1. ordered InSe₀.₅S₀.₅, atomically thin sheet, 180°-twisted bilayer, S-on-In stacking: HSE06@PBE computed band gap 1.85 eV
2. SnSiCS, atomically thin sheet, 180°-twisted bilayer, Sn-on-S stacking: PBE+D3(BJ) (remark: doubtful) ionization potential 3.57 eV